Calculated properties

antiperovskite Mg₃SbN, temperature: 300 | Boltzmann equation in r2SCAN+rVV10 | r²SCAN+rVV10 κ_l,avg at T = 300 K: 9.15 W/(m K) | minimum principal component of κ_ph(300 K) from the BTE at the r²SCAN level: 9.15 W/(m K) | max/min LTC anisotropy at 300 K (DFT-r2SCAN + BTE): 1.00 | average phonon broadening relative to mode frequency at 300 K from the BTE with the r2SCAN functional: 1.4 % | fraction of the phonon thermal conductivity carried by interband tunneling at 300 K (r2SCAN BTE): 3 %
Sb(SO₄)Cl in P2₁/m, monoclinic | r2SCAN | net magnetic moment μ: 0.0 Bohr magnetons per atom
Er₃GaS₆ in Cmc2₁, orthorhombic | r2SCAN | optical permittivity ε_opt: 6.02 | lowest zone-center optical phonon frequency: 69 cm-1 | highest phonon frequency at Γ with the non-analytical term correction: 387 cm-1
CsBeI₃ in Immm, orthorhombic | a fit to the RPA's screening (on r2SCAN's bands) | range-separation parameter μ: 1.16 Å⁻¹